DFT results

We ran r²SCAN+SOC on Nb2MnSi3 (space group P63/mmc) and found that its magnetic anisotropy constant is -0.020 MJ/m³ and its magnetic anisotropy energy is -0.0099 meV per magnetic atom.
We ran DFT (r2SCAN) on the 189Os Mössbauer spectrum of Lu3Os (space group Pnma) and found that its quadrupole coupling (Os) is 8.75 mm/s, its field gradient Vzz (Os) is 12.3 ×10²¹ V/m² and its field gradient's asymmetry (Os) is 0.30.